First-principles data

a free-standing (001) film of 6 cation layers cut from polar orthorhombic (Pca21) ZrO2 (polar axis c, 1×2 cell, with 3 × (OH⁻ added on the positive face and H⁺ added on the negative face) per 53 Å² cell) was studied in one-shot HSE06 on r²SCAN+rVV10 orbitals and geometries (remark: not checked against measurements; includes the effect of the field from its faces' net charge), where its surface excess energy per unit area relative to the parent crystal and gaseous H2O at 0 K, averaged over both sides equals 0.746 J/m² and its excess energy over the bulk monoclinic (P21/c) polymorph and free H2O molecules at 0 K equals 269.6 meV per cation.
a freestanding Hf0.5Zr0.5O2 membrane with (011) faces and 8 cation layers, derived from the polar oIII polymorph (Pca2_1) (polar axis c, Hf and Zr in alternate planes, with 1 × (3 O replaced by 2 N) on each face per 37 Å² cell) was studied in r²SCAN+rVV10 (remark: not checked against measurements; includes the effect of the field from its faces' net charge), where its slab excess energy over the bulk crystal and isolated NH3 and H2O at 0 K, divided by the combined area of both faces equals 3.846 J/m² and its energy measured from bulk monoclinic (P21/c) and reservoirs of free NH3 and H2O at 0 K equals 1163.2 meV per cation.